Computed values

When a single As vacancy near where HfO2 meets the Ga-terminated (001) face of GaAs (IF 1, upper cation-terminated (001) GaAs face against HfO2, depth 4.7 Å in GaAs, NN: 4 Ga) is calculated with TASK (remark: one site in one model; a metastable level in HSE06; not converged with the cell's size; the same calculation in HSE06 missed its lab check), the transition level above valence band of GaAs (0/-1) is 0.66 eV.
When interstitial H near the interface of Al2O3 on As-terminated GaAs(001) (3.5 Å into the amorphous Al2O3 from interface 2, the lower As-terminated (001) face of GaAs against Al2O3, bonded to 1 O at charge +1, bonded to 1 Al at charge -1) is calculated with DFT-HSE06 (remark: one site in one model; one charge is only metastable; this method missed its lab check), the transition level above valence band of GaAs (+1/-1) is -0.23 eV, the transition level below conduction band of GaAs (+1/-1) is 1.48 eV, the transition level above valence band of amorphous Al2O3 (+1/-1) is 3.47 eV and the transition level below conduction band of amorphous Al2O3 (+1/-1) is 1.97 eV.